First-principles data

Within DFT (LDA), a neutral v_S center (site 2 of 7) in In2Sn3S7 (P21/m, No. 11) (pure-element reservoirs, 48-atom supercell) (remark: doubtful: it includes the strain energy of another functional's geometry) is found to have a formation energy of 1.69 eV. A neutral Pb vacancy (site 1 of 5) in Pb5Sn2Se6Te (P1) (28-atom cell, from the pure elements) was studied in DFT-PBEsol, where its formation energy equals 1.54 eV. Within DFT-HSE06, a neutral Si-on-Ge antisite (site 3 of 3) in Ge3Si13 (Pmm2) (32-atom cell, Ge-rich) (remark: doubtful: it includes the strain energy of another functional's geometry) is found to have a formation energy of -0.05 eV. Within AM05, a neutral Sb_i center in AuSnSb (P3m1, No. 156) (pure-element reservoirs, 27-atom supercell) (remark: doubtful: it includes the strain energy of another functional's geometry) is found to have a formation energy of 0.28 eV. Within DFT-HSE06, a neutral v_In center (site 1 of 5) in ordered InP0.5As0.5 (Pmm2, No. 25) (pure-element reservoirs, 32-atom supercell) (remark: doubtful: it includes the strain energy of another functional's geometry) is found to have a formation energy of 3.97 eV. A neutral v_Fe center in Ti4FeZn (P4/mmm, No. 123) (pure-element reservoirs, 24-atom supercell) was studied in MACE-MPA-0 (machine-learned potential), where its formation energy equals 1.41 eV. A neutral In_La center (18-fold site) in La3Au8In3 (C2/m, No. 12) (pure-element reservoirs, 28-atom supercell) was studied in DFT-PBEsol, where its formation energy equals 2.52 eV. Within DFT-PBEsol, a neutral v_Fe center in Ru2FeAl (P4/mmm, No. 123) (pure-element reservoirs, 32-atom supercell) is found to have a formation energy of 2.50 eV.